Computed values

## Cs3Sc2Se6U in C2/m, monoclinic
DFT-HSE06 results
theoretical Eg^dir: 0.99 eV